DFT results

La2YSnC [P4/mmm, no. 123] | r2SCAN | mean Bader charge on lanthanum atoms: 1.35 e | mean Bader charge on yttrium atoms: 1.55 e | mean Bader charge on tin atoms: -2.09 e | mean Bader charge on carbon atoms: -2.16 e
NaPb2MnBr8 [P2/m, no. 10] | r2SCAN+U+rVV10 | mean Bader charge on sodium atoms: 0.88 e | mean Bader charge on lead atoms: 1.23 e | mean Bader charge on manganese atoms: 1.40 e | mean Bader charge on bromine atoms: -0.59 e